According to DD-PBE0 on HSE06 geometries, a complex of Ca replacing Al and Ge replacing Al in aluminium nitride (charge +1, spin 1/2, about C1 symmetry, nucleus: N with 3 Al at 1.90 to 1.94 Å and 1 Ca at 2.21 Å, with the most spin) has an isotropic ¹⁴N hyperfine coupling a of 23.4 MHz, an axial ¹⁴N hyperfine coupling b (A∥ = a + 2b) of 36.0 MHz, a quadrupole coupling eQVzz/h of ¹⁴N of 5.15 MHz and a net spin on the atom (in its Voronoi cell) of 0.757 electrons.
At the r2SCAN+rVV10 level, Ti-doped tetragonal Hf0.5Zr0.5O2 (P42/nmc) with 12.5% of the cation sites substituted (εxx = εyy = -2% referred to the polar phase's (111) plane, this phase's own lowest-energy orientation, one SQS realization, Hf14Zr14Ti4O64) (remark: the tetragonal cell is distorted, and is tetragonal only on average) shows a density of 7.849 g/cm³ and an effective polar phonon frequency of 221 cm-1.
According to r2SCAN+rVV10//rev-vdW-DF2, the reaction Ti(N(CH3)2)2Cl2* → Ti(CH3NCH2)(N(CH3)2)Cl2* + H* on Si/Ti-terminated Ti5Si3(0001) (remark: the same calculation in rev-vdW-DF2 missed its lab check; run without spin, with rev-vdW-DF2's change with spin added; the program warned about an electronic state; the barrier may be far too high, as the path may not begin at the reactant's lowest pose; it probably has a faster way to split) has an activation barrier from the adsorbed reactant of 0.60 eV and an energy of the transition state relative to the gas-phase reactant of -3.08 eV.
At the LAK on r2SCAN geometries level, an O atom (bonded to 3 Ga; 3.31 Å from the defect) at interstitial H (charge +1; as a hydroxyl; nearest metals Ga at 2.3 Å, Ga at 2.6 Å, Ga at 2.8 Å, Ga at 2.8 Å and Ga at 2.8 Å) in amorphous In-Ga-O with In:Ga = 1:5 (remark: such values missed their lab check; a learned potential made the glass) shows a quadrupole coupling C_Q of ¹⁷O of 5.99 MHz.